According to LDA, Sc3GaBAl3N8 (Pm) (remark: doubtful: it includes the strain energy of another functional's geometry) has an energy of mixing ΔE_mix (reference states: Sc3Ga2Al3N8 and Sc3B2Al3N8, both in space group Pm) of 36.16 meV atom⁻¹.